DFT results

Calculations on one Hf atom filling a single Ti vacancy 0.8 Å beneath the Si/Ti-terminated (210) facet of TiSi (b < c < a setting) with rev-vdW-DF2 yield a height of Hf above the clean surface's top atoms of -0.77 Å, a displacement of Hf from the lattice site of 0.08 Å, a distance from Hf to the nearest Si of 2.61 Å, a distance from Hf to the nearest Ti of 3.18 Å, a Bader charge of Hf of 1.19 e and a largest displacement of a host atom of 0.09 Å.